At the r2SCAN level, Sr6SnSiNF (F-43m, #216) shows a calculated electronic band gap of 0.22 eV.

At the rVV10 level, InSnCrCl6 (P3) (remark: doubtful) shows a m_h* (harmonic average over directions) of 2.612 m₀ and a maximum local spin moment of 2.707 μ_B.

According to BEEF-vdW, Mn4CdGaC2 (P-6m2, #187) has a N(E) within ~0.2 eV of E_F of 0.557 states/eV per atom, a spin polarization near the Fermi level of -18.47 % and a maximum local spin moment of 2.331 μ_B.

At the WC level, LiMnAu2 (Fm-3m) (spins tetrahedral) shows a magnetic moment per atom of 0.00 μB/atom.

According to PBEsol, wurtzite-derived Mg2SbN3 has an isotropic shear modulus μ (Hill approximation) of 58.32 GPa, an aggregate Young's modulus Y (VRH) of 150.8 GPa, a Poisson's ratio (Voigt–Reuss–Hill average) of 0.293, a longitudinal sound velocity v_l (polycrystalline) of 6.779 km s⁻¹ and a polycrystalline transverse sound velocity of 3.668 km s⁻¹.

At the TM level, KRuBi2O6 (R3, #146) (remark: doubtful) shows a median optical transition energy of 3.292 eV.

At the optB88-vdW level, GaBr2I (C2/m, #12) (at 6 gigapascals) shows a m_h* (harmonic average over directions) of 1.003 m₀.

At the GFN1-xTB (tight binding) level, ordered InP0.4As0.4Sb0.2 (C2, #5) shows a K_0 of 56 GPa.

According to HSE06, MgCdCoAs2O8 (P1) (+1.6% biaxial strain in the (001) plane) has a magnetic moment per atom of 0.23 μB/atom.

At the HSE12 level, CdClI (P2_1/m, #11) (+1.2% [001] uniaxial strain) shows a calculated minimum direct band gap of 3.793 eV.

At the PBEsol level, Sn3S2Te (Immm, #71) shows an E_f of -0.36 eV/atom.

At the PBEsol level, SmNiRuGe2 (I-4m2, #119) (at 3 gigapascals) shows a calculated electronic band gap of 0.00 eV.

At the LDA level, C10H8Br2F2N2Pd (P-1, #2) (at 0.5 gigapascals) (remark: doubtful) shows a m_h* (harmonic average over directions) of 2.704 m₀.

According to PBEsol, CsRhS2 (R-3m, #166) has a density ρ of 5.771 g/cm3, an average distance from each atom to its closest neighbor of 2.630 angstrom, a unit cell dimension a of 3.734 angstrom, a c of 21.44 angstrom and a mean distance between the cesium site and the 6 closest atoms of 3.311 angstrom.

At the HSE06 level, BaSrCaRuO6 (F-43m) (remark: not the ground state) shows a N(E) within ~0.2 eV of E_F of 0.374 states/eV per atom, a spin polarization near the Fermi level of 100 % and a maximum local spin moment of 1.288 μ_B.

At the PBEsol level, Ba2AlO3Br (P4/nmm, #129) shows an elastic stiffness coefficient c13 of 19.86 GPa, an elastic stiffness coefficient c33 of 26.07 GPa, an elastic stiffness coefficient c44 of 20.08 GPa, a Poisson's ratio (Voigt–Reuss–Hill average) of 0.208, a longitudinal sound velocity v_l (polycrystalline) of 3.686 km s⁻¹ and a polycrystalline transverse sound velocity of 2.238 km s⁻¹.